[optB88-vdW//rev-vdW-DF2] an adlayer of atomic H on Ir(100), 1.19 nm² cell: E_f per adsorbate at 15.9 nm⁻² (average, referenced to H₂(g)) = -0.58 eV, E_f per adsorbate at 21.0 nm⁻² (average, referenced to H₂(g)) = -0.50 eV, E_f per adsorbate at 23.5 nm⁻² (average, referenced to H₂(g)) = -0.45 eV